Computed values

Compound	Symmetry	System	Method	Remark	Result	lab value
hexagonal LuYGa6	P63/mmc, #194	-	r2SCAN, for the best-conducting or the mean polarisation	above a zero of ε1 at 0.95 eV that is too damped to count	lowest plasmon energy ħω_p (highest-conductivity or averaged polarization) 14.33 eV	-
orthorhombic Bi2GeO5	Cmc21, #36	-	HSE06 hybrid DFT	-	magnetic moment 0.00 μ_B/atom	-
rhombohedral K2Ta15O32	R-3, #148	-	r2SCAN, from the Fermi surface	-	mean plasma energy ħω_p 0.38 eV	-
Hf5C4O	C2/m	-	r2SCAN meta-GGA	-	magnetic moment 0.00 μ_B/atom	-
orthorhombic Li2PdO2	Immm, #71	temperature: 600, bands: hse06, doping: 19	Boltzmann transport with scattering in proportion to the density of states (r2SCAN's bands fitted to HSE06's, with spin-orbit coupling)	-	Seebeck coefficient at 600 K and an electron concentration of 10¹⁹ cm⁻³ (scattering rate proportional to the DOS) -421 μV K⁻¹; p-type Seebeck coefficient S (10¹⁹ cm⁻³, 600 K, DOS-proportional scattering) 493 μV K⁻¹	-
monoclinic Ni3RhSi4(001) surface	Pm, #6	no spin	r2SCAN meta-GGA	-	surface energy 1.95 J m-2	-
tetragonal K5AuI4	I4/mmm, #139	-	r2SCAN's bands fitted to HSE06's (with spin-orbit coupling)	-	Eg of the adopted band structure in HSE06 with spin-orbit interaction 3.47 eV	-
orthorhombic BaAgIn4	Cmcm, #63	-	r2SCAN meta-GGA	-	r2SCAN superconducting gap anisotropy on the Fermi surface 36 %; intrinsic coherence length ξ0 from r²SCAN 656 nm; clean-limit London penetration depth (r2SCAN) 57 nm; electron–phonon coupling constant times mean square phonon energy in r2SCAN 39 meV²; logarithmic average phonon frequency ω_log in r2SCAN 6.1 meV; clean-limit depairing current density 4.6 MA/cm²	-
TiMoN2	P63/mmc	(10-11) surface	r2SCAN meta-GGA	-	surface energy 1.14 J m-2	-
Mg5Pd2	P63/mmc	(10-10) surface	r2SCAN meta-GGA	-	surface energy 1.00 J m-2	-
Sr2CuCoN2	P42/mnm	(001) surface	r2SCAN meta-GGA	-	electron work function 1.87 eV	-
triclinic CdGe2O5	P-1, #2	-	r2SCAN meta-GGA	-	average volume per atom 11.2 Å³ per atom	-
tetragonal Fe8Al(210) surface	I4/mmm, #139	-	r2SCAN meta-GGA	-	surface energy 2.40 J m-2	-
rhombohedral ordered Hg0.5Zn0.5Te0.5Se0.5(10-14) surface	R3m, #160	-	r2SCAN+rVV10	-	surface energy 0.42 J m-2	-
cubic RuAuBe2	Fm-3m, #225	-	r2SCAN+rVV10	-	formation energy -0.26 eV per atom	-
Ir	-	-	r2SCAN meta-GGA	-	G-modulus 240 GPa; elastic modulus (E) 594 GPa	shear modulus = 214 GPa, Young's modulus = 517 GPa
rhombohedral Al6C3N2(0001) surface	R-3m, #166	-	r2SCAN meta-GGA	-	surface energy 0.94 J m-2	-
rhombohedral ErCuO2	R-3m, #166	-	r2SCANh	-	electronic contribution to the dielectric constant 4.35; min. optical phonon freq. (Γ point) 117 cm⁻¹; highest Γ-point phonon frequency including LO–TO splitting 734 cm⁻¹	-
rhombohedral In6TeO12	R-3, #148	-	r2SCAN+rVV10	-	maximum acousto-optic figure of merit M2 for longitudinal waves 2.16 10⁻¹⁵ s³/kg; max. Brillouin FOM (n⁷p²/ρv) 141 10⁻⁹ m² s/kg; pressure derivative of the average refractive index (dn/dP) -4.40 10⁻³ per GPa; maximum stress-optic constant C 3.26 per TPa	-
zircon-type HoCrO4	-	-	r2SCAN+U	4f moments left out	largest local moment 0.80 μB; saturation magnetic polarisation Js 0.15 T; energy by which FM order is favored over the best competing order 5 meV per magnetic atom	-
hexagonal EuYSi4N7	P63mc, #186	-	r2SCAN meta-GGA	-	theoretical density 4.89 g cm⁻³; energy relative to competing phases 6 meV per atom; cohesive energy per atom 5.96 eV per atom	-
hexagonal LuAuO2	P63/mmc, #194	-	Boltzmann equation in r2SCAN	-	relative coherence contribution to the lattice thermal conductivity at 300 K (BTE, r2SCAN) 1.51 %; κL anisotropy (max/min) at 300 K from the r²SCAN phonon BTE 1.15; lattice thermal conductivity along the least conductive direction at 300 K (BTE, r2SCAN) 9.07 W/m-K; average phonon linewidth-to-frequency ratio at 300 K from the Boltzmann transport equation with r2SCAN 2.76 %; average κL (r2SCAN, 300 K) 10.0 W/m-K	-
orthorhombic Fe5Ir	Cmmm, #65	-	r2SCAN meta-GGA	-	incompressibility 202 GPa	-
orthorhombic Mg2CdS3	Fdd2, #43	-	r2SCAN meta-GGA	-	incompressibility 60 GPa	-
monoclinic Cu6Mn9O20	C2/m, #12	-	r2SCAN+U	-	theoretical density 5.43 g cm⁻³; energy relative to competing phases 24 meV per atom; total DOS at the Fermi energy 0.05 per eV per atom	-
GePN3	P21	(10-2) surface	r2SCAN meta-GGA	may be polar	surface energy 1.76 J m-2	-
monoclinic Ag2HgGeSeS3	Cm, #8	-	r2SCAN, without spin-orbit coupling, averaged at 300 K, over all directions	-	mean hole effective mass mh* 0.97 m₀	-
Pb5Ti5O14	P1	-	perturbation theory (r2SCAN+U)	-	electronic dielectric constant supplied to AMSET 7.2	-
orthorhombic NbMo3(010) surface	Immm, #71	-	r2SCAN meta-GGA	-	surface energy 2.91 J m-2	-
tetragonal Mg2Ag6Sb	P42/mnm, #136	-	r2SCAN meta-GGA	-	G-modulus 28 GPa; elastic modulus (E) 76 GPa	-
Fe7Co4Ga	P-1	-	r2SCAN+DMFT at 600 K with a fixed double counting	-	DMFT luminous transmittance of a 10 nm thick metallic film 20 %; paramagnetic gap from the DMFT optics calculation 0.0 eV; conductivity spectral weight from 0 to 0.5 eV in DMFT, normalised to its band-theory value 66 %; α(5000 nm) from DMFT 33.5 per μm; 5000 nm optical reflectivity within DMFT 86 %; solar absorptance αs of a planar surface (DMFT) 31.9 %	-
monoclinic In2Si2O7	P21/c, #14	-	r2SCAN meta-GGA	-	static dielectric constant ε0 8.8	-